Calculated properties

With r²SCAN, we obtain for InAlAg2Cl8 in No. 2 (remark: doubtful: it includes the strain energy of another functional's geometry) an energy of mixing ΔE_mix (reference states: AgAlCl4 and AgInCl4, both in space group C2/m) of 1.487 meV per atom.